Q: What does r2SCAN give for Zr2GaSi (Amm2)?
A: The formation energy is -0.88 eV per atom.

Q: What does r2SCAN give for RaSrAuSi3 (Fmmm)?
A: The formation energy is -0.58 eV per atom.

Task: estimate the revTPSS result for Fe2Ga3 (P-3m1).
Answer: formation energy -0.17 eV per atom

Q: What does r2SCAN give for BaAg3In3 (Pmmn)?
A: The formation energy is -0.31 eV per atom.

Q: What does r2SCAN+rVV10 give for LaNiZn (P-62m)?
A: The formation energy is -0.34 eV per atom.

Task: estimate the r2SCAN result for KTbPdO3 (C2/m).
Answer: formation energy -2.23 eV per atom

Task: estimate the B3LYP result for Si29C3 (I-43m) (no spin).
Answer: formation energy 0.16 eV per atom

Q: What does r2SCAN give for Er2CuSb4 (P-4m2)?
A: The formation energy is -0.75 eV per atom.

Q: What does r2SCAN give for Ca2Co12P7 (P-6)?
A: The formation energy is -0.63 eV per atom.

Task: estimate the r2SCAN result for La6Ga11TaO28 (C2).
Answer: formation energy -2.75 eV per atom

Task: estimate the r2SCAN result for MnCo2Ga8 (P4/mmm).
Answer: formation energy -0.03 eV per atom

Task: estimate the r2SCAN result for Hf24ZrSi7O64 (P-42m).
Answer: formation energy -3.61 eV per atom

Task: estimate the r2SCAN+U result for Mg24CdZn4Ni3O32 (I4/mmm).
Answer: formation energy -2.63 eV per atom

Task: estimate the r2SCAN result for HoMgGe (P-62m).
Answer: formation energy -0.66 eV per atom

Task: estimate the r2SCAN+rVV10 result for ordered CdTe0.8S0.2 (I-4).
Answer: formation energy -0.56 eV per atom

Q: What does r2SCAN+rVV10 give for Nd3Se4 (I-43d)?
A: The formation energy is -2.18 eV per atom.

Q: What does HSEsol give for Cs16Ag7Nd8CuBr48 (Fm-3m)?
A: The formation energy is -1.74 eV per atom.

Task: estimate the r2SCAN result for ZrTi2Ge (I-4).
Answer: formation energy -0.49 eV per atom

Q: What does r2SCAN+rVV10 give for thallic fluoride (Pnma)?
A: The formation energy is -2.06 eV per atom.
Measurements on it find a formation enthalpy of -573.2 kJ/mol (298 K).

Task: estimate the r2SCAN+U result for Na2FeAlSi4O12 (C2).
Answer: formation energy -2.88 eV per atom

Q: What does r2SCAN+rVV10 give for Pb23Sn8VTe32 (Cm)?
A: The formation energy is -0.43 eV per atom.

Task: estimate the r2SCAN+rVV10 result for elpasolite Cs2NaScBr6.
Answer: formation energy -2.04 eV per atom

Q: What does r2SCAN+rVV10 give for strontium diazide (P2_1/m)?
A: The formation energy is -0.28 eV per atom.
Experiment gives Sr(N3)2 (Fddd) a formation enthalpy of 8.8 kJ/mol (298 K).

Task: estimate the r2SCAN result for stannite Cu2ZnSiS4 (I-42m).
Answer: formation energy -0.68 eV per atom